DFT results

transition-state theory on HSE06-D3(BJ)//r2SCAN+rVV10 run on fluorinated rutile SnO2(110), with 4.7 terminal F and 4.7 bridging F per nm², etch step *SnF2 + HCl(g) → *SnF2-Cl + H (on 1 O) (HCl splitting its H-Cl bond), at a site with one Sn that starts bonded to O at 2.02, O at 2.02, O at 2.03, O at 2.03, F at 2.08 and F at 2.08 Å, 1.29 nm² cell (remark: not checked against measurements; sensitive to the slab's thickness) finished: log10 of the rate of crossing the barrier in s⁻¹ (from the gas at 1 Torr, per free site, 25 °C) = -15.8, log10 of the rate of crossing the barrier in s⁻¹ (from the gas at 1 Torr, per free site, 250 °C) = -8.1, log10 of the rate of crossing the barrier in s⁻¹ (from the gas at 1 Torr, per free site, 600 °C) = -3.9
r2SCAN with HSE06 band edges + a hydrogenic model with r2SCAN's band mass run on luzonite-type Ga0.75Al0.25As, Mg_{Al} center, ordered phase of the alloy (remark: this method missed its lab check) finished: transition level above valence band (0/-1) = 0.04 eV, transition level below conduction band (0/-1) = 1.63 eV
rev-vdW-DF2 run on a bilayer of PtSSe (Se-Pt-S from the bottom) on ZrS2 sliding from AbC AcB to AbC BaC stacking, sites lettered from the bottom, anions in capitals, strained to a common lattice (remark: not checked against measurements; sensitive to the choice of valence shells) finished: interlayer binding energy (in AbC AcB stacking) = 19.41 meV/Å², sliding barrier (out of AbC AcB stacking) = 24.30 meV per unit cell, sliding barrier per area (out of AbC AcB stacking) = 2.115 meV/Å², sliding barrier (out of AbC BaC stacking) = 5.24 meV per unit cell, peak interlayer shear stress (out of AbC AcB stacking) = 410 MPa
r²SCAN run on a-InGaO (In:Ga = 1:1), In atom (with a share of the trapped electrons; neighbours O at 2.13 and 2.21 Å; nearest metal Ga at 3.15 Å; 2.82 Å from the defect) at interstitial H (charge -1; as a hydroxyl; nearest metals Ga at 2.4 Å, In at 2.7 Å, In at 2.8 Å, Ga at 3.0 Å and Ga at 3.1 Å) (remark: not checked against measurements; a learned potential made the glass; it may ionize in a larger cell; metals trap two of the electrons, and in HSE06 such forms are almost never as stable as charge +1; without the cell's charged background, about 0.2 eV higher per unit of positive charge; with the core hole its sign may differ) finished: initial-state In 1s binding-energy shift (relative to its element's mean in the defect-free film) = 0.10 eV, initial-state In 1s binding-energy shift (relative to the same atom without the defect) = 0.03 eV
RPBE run on unbroken C-O bond near the SiO2-on-4H-SiC(1-100) interface, 0.4 Å into the amorphous SiO2 from interface 1, total charge 0, reaction: C-O + H2O → C-OH + H-O (remark: one path at one site in one model; may include a change elsewhere in the stack; the reactants have a lower arrangement; not checked against measurements) finished: energy of the initial state relative to the neutral site alone and H2O in the gas = 1.25 eV
RPBE at r2SCAN's lattice run on wurtzite AlN [P63mc], Be on Al's site next to a vacancy of N, charge +1, Cs symmetry finished: mean distance from Be to 3 N neighbours (for the defect's Be) = 1.700 Å
r2SCAN+rVV10 on rev-vdW-DF2 geometries run on bare TiC(100), ordered monolayer of the thiol C12H26S (R-SH → RS* + ½ H2, R = dodecyl), 4.29 molecules per nm², 2 per cell (remark: this kind of calculation missed its lab check; such changes were mostly too negative) finished: change in work function on coating = -0.80 eV
optB86b-vdW on r2SCAN geometries run on Ta [P4_2/mnm, #136], Li interstitial migration (remark: not checked against measurements) finished: solution energy at the highest saddle (against bulk Li) = 3.73 eV
r2SCAN on r2SCAN+rVV10 geometries run on bare (010)-oriented β-Ga2O3 surface, C atom (in C4H10AlO; bonded to 3 H and Al) of reacted AlMe2(OiPr) (split into C4H10AlO (on Ga and O) and CH3 (on Ga)), adsorption density 0.73 nm⁻² (remark: the surface is metastable, as it has a lower form; other products may be lower) finished: Bader charge of C (ground state) = -0.73 e, Bader charge of C (with the core hole, counting its charge) = -1.36 e, adsorbate's gain of Bader electrons with the core hole (which overstates the charge transfer) = 0.12
rev-vdW-DF2 run on *H2O + *F → *HF + *OH on Pt(111) (remark: not checked against measurements) finished: reaction energy (each species adsorbed separately) = 0.10 eV
B3LYP-D4/C-PCM run on second reaction intermediate (IM2) in the aqueous-phase Si–O scission of the SiO2 model cluster SiF3-OSiH3 by H3PO4, 6 further explicit waters, etchant at 1 mol/L, associative path; at this point: adduct finished: Si-O distance (bond to the leaving group) = 1.746 Å
r²SCAN run on a-InZnO (In:Zn = 2:1), O atom (bonded to 3 In and 1 Zn; 3.59 Å from the defect) at an O vacancy holding one H (charge +1; as H on metal; the missing O was bonded to 3 In and 1 Zn; nearest metals Zn at 2.0 Å, In at 2.1 Å, In at 2.2 Å, In at 2.8 Å and In at 3.5 Å) (remark: not checked against measurements; a learned potential made the glass; without the cell's charged background, about 0.2 eV higher per unit of positive charge; with the core hole its sign may differ) finished: initial-state O 1s binding-energy shift (relative to its element's mean in the defect-free film) = 0.20 eV, initial-state O 1s binding-energy shift (relative to the same atom without the defect) = 0.07 eV
transition-state theory on PBEsol with r2SCAN+rVV10's prefactor run on H_1 on Zn(0001) (remark: the same calculation in r2SCAN+rVV10 missed its lab check on barriers; only a scale, as the barrier is under 3 kT) finished: rate per path of hopping in the easiest direction (25 °C) = 7.8e+11 s⁻¹, rate per path of hopping in the easiest direction (100 °C) = 1.2e+12 s⁻¹, rate per path of hopping in the easiest direction (250 °C) = 2e+12 s⁻¹, rate per path of hopping in the easiest direction (400 °C) = 2.7e+12 s⁻¹
LC-ωPBE-D3(BJ)/SMD//B3LYP-D4 run on OH⁻-induced splitting of TaO(OH)2-OTaO(OH)2 (Ta2O5 model cluster) at its Ta–O bond under aqueous conditions, reactants plus 6 explicit H2O, etchant conc. 1 M, hydrolysis route (remark: this method missed its lab check; the change with temperature is unreliable; the metal has fewer neighbors than in many solids, so may react far more easily than its film; the metal may hold too few waters; ωB97M-V's barriers on metals are below measured ones; forms with a further bridge, which can be much lower, were left out) finished: log10 of the Eyring rate per bond in s⁻¹ (80 °C, 1 mol/L of etchant) = 3.9
LAK ΔSCF on r2SCAN geometries run on a-GaZnO (Ga:Zn = 1:1), Ga atom (with a share of the trapped electrons; neighbours O at 1.86, 1.92 and 1.96 Å; nearest metal Zn at 2.44 Å; 3.38 Å from the defect) at interstitial H (charge -1; as a hydroxyl; nearest metals Zn at 2.2 Å, Zn at 2.3 Å, Ga at 2.4 Å, Ga at 2.5 Å and Zn at 2.6 Å) (remark: not checked against measurements; a learned potential made the glass; metals trap two of the electrons; includes a lasting rearrangement of the glass; without the cell's charged background, about 0.2 eV higher per unit of positive charge) finished: core-level Ga 2p binding-energy shift (relative to its element's mean in the defect-free film) = -0.48 eV
r²SCAN run on nickel at the coincidence-lattice interface between Ru(0001) and the Si-terminated (111) face of cubic 3C-SiC, area per solute 0.76 nm², supercell with 4:3 surface cells, rotation angle 30°, in-plane strains in SiC of 1.4% and 1.4% (remark: this method missed its lab check; an idealized interface, with no sites tried inside the SiC) finished: Rice-Wang change in the work of separation per solute atom (negative if embrittling) (solute on the Ru fracture surface) = 0.12 eV, change in the work of separation per area (solute on the Ru fracture surface) = 0.03 J/m²
rev-vdW-DF2//r2SCAN+rVV10 run on hydroxylated MgO(111) with 13.1 bridging OH per nm², etch step *Mg + *OH + HCl(g) + H2O(g) → *Mg-Cl + H2O(g) + H2O(g) (HCl turning OH into H2O, with H2O as the proton's relay), 0.91 nm² surface cell (remark: not checked against measurements; a higher saddle may lie on the way; a lower path may exist; the saddle covers only a later part of the step; the saddle may be that of another motion) finished: activation barrier (from an intermediate) = 0.82 eV, transition-state energy (relative to the separated reactants) = -0.89 eV, overall barrier (largest rise from any state to a later one, desorption included) = 1.37 eV
r2SCAN with semicore states run on amorphous In-Ga-Zn oxide (In:Ga:Zn = 2:3:1), O atom (bonded to 1 In and 2 Ga at 1.88 to 2.08 Å), defect-free, quenched sample 4 (remark: such values missed their lab check; a learned potential made the glass) finished: quadrupole coupling C_Q of ¹⁷O = 5.10 MHz
optB88-vdW//rev-vdW-DF2 run on the reaction Hf(NH2)Cp2Cl* → Hf(NH2)Cp2* + Cl* on Hf/N-terminated HfN(100) (remark: this method puts whole depositions too far uphill) finished: reaction energy (each species adsorbed separately) = 0.08 eV
DD-r2SCAN run on diamond cubic Si [Fd-3m], Pt on Si's site next to interstitial Li, net spin 0 μB at charge +1 and 1 μB at charge 0 (remark: the spin is unsure; such values missed their lab check) finished: emission width at 0 K (electron capture at charge +1) = 0.09 eV, emission width at 0 K (hole capture at charge 0) = 0.10 eV
HSE run on H interstitial near the interface of pseudomorphic Al0.25Ga0.75As with GaAs(001), interface 1, 0.1 Å into the GaAs, charge-dependent bonding: 1 As + 1 Ga (q = +1), 1 Ga (q = -1) (remark: one site in one model; a metastable level; this method missed its lab check) finished: transition level above valence band of GaAs (+1/0) = 1.22 eV, transition level below conduction band of GaAs (+1/0) = 0.03 eV, transition level above valence band of Al0.25Ga0.75As (+1/0) = 1.35 eV, transition level below conduction band of Al0.25Ga0.75As (+1/0) = 0.22 eV, transition level above valence band of GaAs (0/-1) = 0.38 eV, transition level below conduction band of GaAs (0/-1) = 0.87 eV
RPBE//rev-vdW-DF2 run on splitting of surface-bound N2O into surface-bound NO and N on the rhodium (111) surface already carrying 1.9 cyclopentadienyl ligands per square nanometer, surface cell area 1.57 nm² finished: reverse activation barrier from the separately adsorbed products = 1.91 eV, energy of the transition state relative to the gas-phase reactant = 0.41 eV
r2SCAN molecular dynamics run on Br/Al(110) at a coverage of 8.9 atoms/nm², recoil ejection of Br from the surface, PKA: outermost Br with 1 Br–Al bond to the surface, direction: outward normal, cell: 0.90 nm², temperature: 0 K (remark: not checked against measurements) finished: outward kinetic energy left to the Br3Al once it has escaped (estimated after a recoil of 2.707 eV) = 0.05 eV, outward kinetic energy left to the Br3Al once it has escaped (estimated after a recoil of 2.856 eV) = 0.07 eV, outward kinetic energy left to the Br3Al once it has escaped (estimated after a recoil of 3.013 eV) = 0.20 eV, outward kinetic energy left to the Br2Al once it has escaped (estimated after a recoil of 5.022 eV) = 1.08 eV, outward kinetic energy left to the Br2Al once it has escaped (estimated after a recoil of 6.46 eV) = 1.75 eV
PBEsol (partly with r2SCAN force constants) + T-matrix run on zincblende BP, Sb_{P} center, uncharged (remark: not checked against measurements) finished: lowest resonant phonon-scattering frequency (sharp or broad, from the scattering phase shifts) = 4.4 THz
LC-ωPBE-D3(BJ)/SMD//B3LYP-D4 run on the aqueous cleavage of the Si-Si bond of Si(OH)3-Si(SiH3)3 (a cluster model of silicon) by HF, 3 further explicit waters, etchant at 1 mol/L, associative path (remark: this method missed its lab check; the change with temperature is unreliable) finished: log10 of the Eyring rate per bond in s⁻¹ (80 °C, 1 mol/L of etchant) = 0.8
HSE run on zircon-type HfSiO4, Cu_{Hf} center, charge -2, spin 1/2, about C2v symmetry, nucleus: O with 1 Si at 1.62 Å, 1 Cu at 2.06 Å and 1 Hf at 2.19 Å, 2.06 Å from the atom with the most spin, mean of 2 alike finished: principal ¹⁷O hyperfine value (smallest in size) = -38.7 MHz, principal ¹⁷O hyperfine value (middle in size) = -38.7 MHz, principal ¹⁷O hyperfine value (largest in size) = -59.1 MHz, core-polarization part of the isotropic ¹⁷O hyperfine coupling = 4.38 MHz
r²SCAN run on anatase TiO2:Sb (I41/amd) with Sb_Ti on 3.12% of Ti sites, 9.1×10²⁰ cm⁻³, neutral dopants arranged periodically, fixed undoped r2SCAN cell, without spin-orbit interaction (remark: not checked against measurements) finished: Fermi level above the conduction band edge (undoped host with as many electrons in jellium) = 0.317 eV
r2SCAN+rVV10 run on bare monoclinic HfO2(-111), surface O atom (bonded to 2 Hf, and to Si of the adsorbate; level with the adsorbate-free surface's top heavy atom) beside intact adsorbed SiH3(NiPr2), coverage 0.76 per nm² (remark: at best metastable, as a reacted form is lower) finished: shortest bond length O-Hf = 2.06 Å, longest bond length O-Hf = 2.13 Å, bond length O-Si (to the adsorbate) = 1.78 Å
r2SCAN+rVV10 run on polar orthorhombic (Pca21) ZrO2 with Sr on 3.12% of the cation sites and Ta on 6.25% of the cation sites, stress-free, one quasi-random Zr29Ta2SrO64 cell, uniform polarization reversal with oxygen crossing the cation planes, through Pbcm (remark: not checked against measurements) finished: switching barrier = 125.8 meV per formula unit, energy of the reversed state relative to the start, with the dopants left in place = 0.1 meV per formula unit, spontaneous polarization (half the charge switched along c) = 66.4 μC/cm²
rev-vdW-DF2 run on HfS2/CuBiP2S6 heterostructure (monolayer on polar monolayer), cells: √3×√3 on 1×1, rotation: 30°, strained to fit: polar layer, its dipole: toward HfS2, its contact side: with Cu (remark: not checked against measurements) finished: interlayer spacing between the facing atomic planes = 3.030 Å, electrostatic potential step (vacuum above minus below) = 0.268 V
ωB97M-V/SMD//B3LYP-D4 run on Si(OH)F2-OSiH3 + H2O (aq), TS3 of Si-O cleavage, SiO2 cluster model, 1 further explicit water, in pure water, associative path; at this point: H transfer finished: Si-O Wiberg bond order (bond to the leaving group) = 0.54, intrinsic atomic orbital charge on the central Si = 1.96 e, intrinsic atomic orbital charge on the leaving O = -0.91 e
RPBE run on C diffusion along the coincidence interface of Rh(111) with N-terminated wurtzite AlN(000-1), domain-matched at 4:3 surface unit cells, 30° twist, AlN carrying strains of -0.1% and -0.1% (remark: the same calculation in r2SCAN missed its lab check; an idealized interface) finished: energy of the substitutional C above the most stable state of C there = 0.53 eV, energy of the interstitial C above the most stable state of C there = 0.00 eV